MN12-SX gives HgZn3S4 in P3m1 a CBM effective mass of 0.18 m_e.
PBEsol+U predicts that NaScTe2 in R-3m has a CBM effective mass of 0.56 m_e.
WC predicts that BiAlO3 in C2/m has a CBM effective mass of 0.73 m_e.
vdW-DF-cx gives SPF3 in Pnma a CBM effective mass of 1.95 m_e.